DFT results

| Crystal | Space group | System | Functional | Remark | Result |
|---|---|---|---|---|---|
| Al1 As1 | - | Ta interstitial | DD-RSH-CAM | a lower state may be missing; this method missed its lab check on levels | ZPL energy for hole capture by the +1 charge state 1.20 eV; dFC (hole capture, initial charge state +1) 0.19 eV; average phonon energy ⟨ħω⟩ for hole trapping at a defect of charge +1 41 meV; Huang–Rhys factor (lower bound) for hole capture in the +1 charge state 4.7; classical nonradiative hole-trapping barrier (defect charge +1 before capture) 1.34 eV; emission peak energy for radiative hole capture in charge state +1 1.01 eV |
| cuprite (Cu₂O) | - | substitutional Ru impurity at the Cu site | DFT-HSE06 | - | zero-phonon transition energy for electron capture by the q = +1 defect 1.39 eV; lattice reorganization energy λ (e⁻ capture, initial q = +1) 0.09 eV; emission peak energy for radiative electron capture in charge state +1 1.30 eV; full width at half maximum of the emission band at 300 K for electron capture at charge +1 0.16 eV |
| h-BN | P63/mmc | Hf on B's site | DD-RSH-CAM | this method missed its lab check on levels | ZPL energy for hole capture by the 0 charge state 4.60 eV; dFC (hole capture, initial charge state 0) 0.94 eV; average phonon energy ⟨ħω⟩ for hole trapping at a defect of charge 0 111 meV; Huang–Rhys factor (lower bound) for hole capture in the 0 charge state 8.4; classical nonradiative hole-trapping barrier (defect charge 0 before capture) 3.59 eV; emission peak energy for radiative hole capture in charge state 0 3.67 eV |
| α-Si₃N₄ | - | substitutional In impurity at the Si site, on the 6c site with 4 N neighbours at a mean 1.74 Å | DD-RSH-CAM | a charge may not be stable; this method missed its lab check on levels | zero-phonon transition energy for electron capture by the q = 0 defect 5.93 eV; lattice reorganization energy λ (e⁻ capture, initial q = 0) 1.08 eV; average phonon energy ⟨ħω⟩ for electron trapping at a defect of charge 0 86 meV; lower limit on the Huang–Rhys factor for electron capture by a center of charge 0 12.6; classical activation energy for non-radiative electron capture by a centre of charge 0 5.45 eV; emission peak energy for radiative electron capture in charge state 0 4.85 eV |
| tetragonal perovskite BaTiO₃ | - | substitutional Al impurity at the Ba site | DD-RSH-CAM | the perfect host is probably unstable at 0 K; this method missed its lab check on levels | ZPL energy for hole capture by the 0 charge state 3.65 eV; dFC (hole capture, initial charge state 0) 0.96 eV; average phonon energy ⟨ħω⟩ for hole trapping at a defect of charge 0 83 meV; Huang–Rhys factor (lower bound) for hole capture in the 0 charge state 11.6; classical nonradiative hole-trapping barrier (defect charge 0 before capture) 1.86 eV; emission peak energy for radiative hole capture in charge state 0 2.68 eV |
| Ga1 In1 O4 Zn1 | No. 160 | substitutional vanadium impurity at the Zn site | DFT-HSE06 | this method missed its lab check on levels | ZPL energy for hole capture by the +2 charge state 1.55 eV; dFC (hole capture, initial charge state +2) 1.27 eV; average phonon energy ⟨ħω⟩ for hole trapping at a defect of charge +2 69 meV; Huang–Rhys factor (lower bound) for hole capture in the +2 charge state 18.4; classical nonradiative hole-trapping barrier (defect charge +2 before capture) 0.02 eV |
| α-AlF3 | R-3c | Zr on Al's site | DD-RSH-CAM | this method missed its lab check on levels | ZPL energy for hole capture by the 0 charge state 10.52 eV; dFC (hole capture, initial charge state 0) 1.54 eV; average phonon energy ⟨ħω⟩ for hole trapping at a defect of charge 0 85 meV; Huang–Rhys factor (lower bound) for hole capture in the 0 charge state 18.0; classical nonradiative hole-trapping barrier (defect charge 0 before capture) 13.12 eV; emission peak energy for radiative hole capture in charge state 0 8.98 eV |
| polar orthorhombic ZrO₂ | - | C interstitial | r²SCAN with HSE06 band edges | a lower state may be missing | ZPL energy for hole capture by the +3 charge state 2.87 eV; dFC (hole capture, initial charge state +3) 1.83 eV; average phonon energy ⟨ħω⟩ for hole trapping at a defect of charge +3 83 meV; Huang–Rhys factor (lower bound) for hole capture in the +3 charge state 21.9; classical nonradiative hole-trapping barrier (defect charge +3 before capture) 0.15 eV; PL band width W(300 K) for hole capture by the +3 state 0.96 eV |